Calculated properties

Task: estimate the hybrid DFT (HSE06) result for NiAgPd2In2 intermetallic (space group P3m1, No. 156).
Answer: bulk modulus K 129 GPa

Q: What does DFT (PBEsol) give for MgZn5S4Te2 (space group R3)?
A: The bulk modulus K is 63 GPa.

Task: estimate the DFT (PBEsol) result for CsBH2F2 (space group P1, No. 1).
Answer: bulk modulus K 13 GPa

Task: estimate the DFT (r2SCAN) result for La2Ir3CuAl4 (space group P-4m2).
Answer: bulk modulus K 124 GPa